substitutional Mg at the Ti site 0.4 Å below the Si/Ti-terminated TiSi(210) surface, axis convention b < c < a
functional: RPBE on rescaled rev-vdW-DF2 geometries
remark: the same calculation in rev-vdW-DF2 missed its lab check on pure metals
E_sub (Mg replacing Ti, solid Mg and Ti as references): 0.91 eV
segregation energy relative to the equivalent site 5.1 Å below the surface (negative if this site is favored): -1.36 eV

substitutional Zn on one Sc site 4.8 Å below the Sc-terminated ScSi(010) surface, lattice parameters c < a < b
functional: BEEF-vdW on rescaled rev-vdW-DF2 geometries
remark: the same calculation in rev-vdW-DF2 missed its lab check on pure metals
E_sub (Zn replacing Sc, solid Zn and Sc as references): 2.61 eV

Hf in place of one Si atom 5.1 Å below the Si-terminated C49-TiSi2(021) surface, axes a < c < b
functional: r2SCAN+rVV10 on rescaled rev-vdW-DF2 geometries
remark: the same calculation in rev-vdW-DF2 missed its lab check on pure metals; the real surface would probably be partly covered by its own adatoms
E_sub (Hf replacing Si, solid Hf and Si as references): 1.98 eV

ferromagnetic Co(0001) slab with one Sc-for-Co substitution 4.0 Å below the surface
functional: BEEF-vdW on rescaled rev-vdW-DF2 geometries
remark: the same calculation in rev-vdW-DF2 missed its lab check on pure metals
E_f(Sc_Co) vs. solid Sc and FM bulk Co: 0.13 eV

I in place of one Ni atom 1.7 Å below the ferromagnetic Ni(100) surface
functional: rev-vdW-DF2
remark: this method missed its lab check on pure metals; a host atom moved far off its site; metastable, as the impurity lies over 1 eV lower away from the site
formation energy of substitutional I on the Ni site, with μ_I from gas-phase HI − ½ H2 and μ_Ni from ferromagnetic bulk Ni: 2.13 eV
segregation energy relative to the equivalent site 5.2 Å below the surface (negative if this site is favored): 0.08 eV

Ru(10-11) with one top-layer Ru atom replaced by As
functional: BEEF-vdW on rescaled rev-vdW-DF2 geometries
remark: the same calculation in rev-vdW-DF2 missed its lab check on pure metals
formation energy of substitutional As at the Ru site relative to AsH3(g) − 3/2 H2(g) and Ru(s): -2.40 eV
segregation energy relative to the equivalent site 4.4 Å below the surface (negative if this site is favored): -2.42 eV

Sb in place of one Mo atom 2.5 Å below the Mo(111) surface
functional: rev-vdW-DF2
remark: this method missed its lab check on pure metals
formation energy of substitutional Sb at the Mo site relative to SbH3(g) − 3/2 H2(g) and Mo(s): -0.04 eV
segregation energy relative to the equivalent site 5.2 Å below the surface (negative if this site is favored): 0.26 eV

tetragonal MoSi2(110) surface (Mo/Si-terminated) containing one Pt-on-Si point defect at a depth of 2.3 Å
functional: BEEF-vdW on rescaled rev-vdW-DF2 geometries
remark: the same calculation in rev-vdW-DF2 missed its lab check on pure metals
E_sub (Pt replacing Si, solid Pt and Si as references): 2.08 eV
segregation energy relative to the equivalent site 4.5 Å below the surface (negative if this site is favored): -0.28 eV